Calculated properties

orthorhombic Cu2InSn (Pmmn, orthorhombic), (001) facet, 14.2 Å thick / LDA (remark: doubtful: it includes the strain energy of another functional's geometry) / surface energy: 1.00 J/m²
tetragonal PbO2 (plumbic oxide) (I4/m, tetragonal), (110) facet, 15.9 Å thick / PBEsol / surface energy: 0.42 J/m²
hexagonal IrB (iridium monoboride) (P-6m2, hexagonal), (11-20) facet, 10.6 Å thick / HSE06 (remark: doubtful: it includes the strain energy of another functional's geometry) / surface energy: 2.38 J/m²
FePdNi4 (C2/m), (100) surface, 15.1 Å film / HSE06 (remark: doubtful: it includes the strain energy of another functional's geometry) / surface energy: 1.80 J/m²
cubic NiSSe (P2_13, cubic), (001) facet, 11.3 Å thick / LDA (remark: doubtful: it includes the strain energy of another functional's geometry) / surface energy: 0.67 J/m²
monoclinic Ni3Pt4W2 (C2/m, monoclinic), (100) facet, 8.1 Å thick / BLYP (remark: doubtful: it includes the strain energy of another functional's geometry) / surface energy: 2.05 J/m²
trigonal AlW2 (P-3m1, trigonal), (11-20) facet, 13.3 Å thick / MS-PBEl (remark: doubtful: it includes the strain energy of another functional's geometry) / surface energy: 2.67 J/m²
orthorhombic Lu2S2Te (Immm, orthorhombic), (010) facet, 7.8 Å thick / HISS (remark: doubtful: it includes the strain energy of another functional's geometry) / surface energy: 0.46 J/m²